Calculated properties

Ge₂InGaTe₅ in P3m1
functional: LDA
density of states within about 0.2 eV of the Fermi level: 0.368 states/eV per atom

elpasolite CLLC, at 2 GPa
functional: PBE
static permittivity: 9.3